First-principles data

1. ordered Hg₀.₅Zn₀.₅Te (No. 186), neutral Zn_{Hg}, relative to the pure elements, supercell of 32 atoms: DFT-r2SCAN formation energy -0.77 eV
2. Ba₄MgZnAs₄ (No. 23), Cs_{Ba}, dopant: Cs, 25%: DFT-PBE lattice constant a 6.652 Å, lattice constant b 7.150 Å, lattice constant c 13.98 Å, mean distance from the doped site to its 8 nearest neighbours 3.583 Å, change in volume per atom 3.661 %
3. Cr₃Co₃Ir₂ (No. 187), Mo_{Co}, 1 of 9 replaced: RPBE (remark: doubtful: the average over energy may be far from the value at the Fermi level itself, and can even change the other way) density of states within about 0.4 eV of the Fermi level 1.088 states/eV per atom
4. CoCuGe₂ (No. 31): AM05 density of states within about 0.4 eV of the Fermi level 0.431 states/eV per atom
5. Ta2O5 (Cmmm): PBE0+D3(BJ)-ATM calculated band gap 4.40 eV [lab value: Ta2O5 (phase not stated): band gap 4.2 eV (300 K)]
6. Na2BaMgP2O8 (P-3): PBEsol+D3 calculated band gap 4.88 eV
7. In₄Ga₃BAl₂Sb₁₀ (No. 5): PBEsol+D3 (remark: doubtful: it includes the strain energy of another functional's geometry) energy of mixing from In2Ga2AlSb5 and In2B2AlSb5 in the C2221 structure 1.551 meV/atom
8. cubic BAs, neutral B_{As}, 54-atom simulation cell, As-rich chemical potentials: DFT-PBE formation energy 2.38 eV
9. ordered Na₀.₁₂₅Li₀.₈₇₅F (No. 225): PBE+D3(BJ) (remark: doubtful: it includes the strain energy of another functional's geometry) energy of mixing from LiF and NaF in the Fm-3m structure 30.26 meV/atom
10. CsCl-type KI, (110) surface plane, slab thickness = 15.4 Å: optB86b-vdW electron affinity 2.21 eV [lab value: KI (Fm-3m): electron affinity 1.1 eV]
11. Ni₂InBi (No. 31), (100) surface plane, slab thickness = 6.0 Å: DFT-PBEsol density of states within about 0.2 eV of the Fermi level 0.690 states/eV per atom
12. Bi₂Se (No. 164), Mo_{Bi} (site 2 of 4), dopant: Mo, 12.5%: DFT-r2SCAN spin polarisation near the Fermi level 17.26 %
13. zinc-blende Sn₀.₅Ge₀.₅, (110) surface plane, 11.0-Å-thick slab passivated with hydrogen: PW91 ionization potential 4.54 eV
14. SnBiSbTe₄ (No. 160), Ge_{Bi}, 1 of 4 replaced: SevenNet-0 (machine-learned potential) (remark: doubtful: it includes the strain energy of another functional's geometry) substitution energy 0.43 eV
15. Ga₄P₂AsSb (No. 160), (112̄0) surface plane, slab thickness = 8.0 Å: DFT-PBEsol electron affinity 4.11 eV
16. NbMoSe₂S₂ (No. 187), Bi_{S}, dopant: Bi, 25%: PBE+D3(BJ) density of states within about 0.4 eV of the Fermi level 0.518 states/eV per atom